Computed values

Compound & Symmetry & Case & Functional & Remark & Formation energy [eV] \\
\hline
trigonal GeBiSb$_{3}$Te$_{7}$ & P3m1, trigonal & neutral tellurium-site vacancy ($\mathrm{V_{Te}}$) (site 6 of 7), relative to the pure elements, supercell of 36 atoms & LDA & doubtful: it includes the strain energy of another functional's geometry & 2.13 \\
tetragonal Ga$_{2}$AlSb$_{3}$ & I$\bar{4}$m2, tetragonal & neutral aluminum-site vacancy ($\mathrm{V_{Al}}$), 30-atom supercell at -1% equibiaxial strain parallel to (001), pure elements as reservoirs & GGA-PBEsol & doubtful & 2.08 \\
tetragonal AlCu & P4/mmm, tetragonal & neutral hydrogen in an interstitial position ($\mathrm{H_{i}}$), supercell size: 32 atoms, chemical potential limit: Al-rich & GGA-PBE & - & 1.04 \\
orthorhombic Mg$_{2}$Cd$_{2}$S$_{3}$Se & Cmmm, orthorhombic & neutral oxygen in an interstitial position ($\mathrm{O_{i}}$), -1% biaxial strain in the (010) plane ({001} in the parent tetragonal cell), 32-atom supercell, referenced to the pure elements & MACE-MPA-0 (machine-learned potential) & - & -0.96 \\